Calculated properties

BeB2O4 in Cc, no spin | DFT (r2SCAN) | formation enthalpy -2.68 eV atom⁻¹
B2BeF8 in #5, gap: HSE06 | the Bethe-Salpeter equation (on r²SCAN's bands, from HSE06's gap) | first optically allowed excitonic transition energy (using the HSE06 bandgap) 8.98 eV
GeMnNa2O4 in #7 | r²SCAN+rVV10 | max. atomic moment 3.96 Bohr magnetons | magnetisation μ0M 0.00 T | ferromagnetic stabilization energy relative to the lowest competing magnetic order -2 meV per magnetic atom
Ca4MnO5 in R-3m | DFT (r2SCAN) | magnetic moment per atom 0.00 μB per atom